DFT results

| Compound | Space group | System | Method | Remark | ²⁹Si A-tensor principal component of least magnitude [MHz] | Median-magnitude eigenvalue of A(²⁹Si) [MHz] | Largest-magnitude principal value of the ²⁹Si hyperfine tensor [MHz] |
|---|---|---|---|---|---|---|---|
| silicon-I | - | Ru_i defect, charge +1, spin 1/2, about D2d symmetry, nucleus: Si with 4 Si at 2.36 Å, 6.11 Å from the atom with the most spin, mean of 8 alike | hybrid DFT (HSE06) | the isotropic part lacks core polarization | -0.82 | -0.92 | -2.59 |
| 4H-silicon carbide | - | O_C-V_C, 4H polytype, charge +1, spin 1/2, on the hexagonal site of C and the quasi-cubic site of C, about Cs symmetry, nucleus: Si with 2 C at 2.02 to 2.03 Å and 3 Si at 2.35 to 2.63 Å, 2.62 Å from the atom with the most spin | hybrid DFT (HSE06) | the isotropic part lacks core polarization | 79.3 | 98.6 | 110 |
| beta-silicon nitride | - | Ta_i defect, charge +1, spin 1, about S6 symmetry, nucleus: Si with 4 N at 1.72 to 1.76 Å, 3.48 Å from the atom with the most spin, mean of 6 alike | hybrid DFT (HSE06) | the isotropic part lacks core polarization | -6.43 | -6.57 | -7.75 |
| α-quartz silica | P3_221 | Pt_Si defect, charge +1, spin 1/2, about C2 symmetry, nucleus: Si with 4 O at 1.59 to 1.68 Å, 3.15 Å from the atom with the most spin, mean of 2 alike | hybrid DFT (HSE06) | the ground state is unsure; the isotropic part lacks core polarization | 8.66 | 9.34 | 9.85 |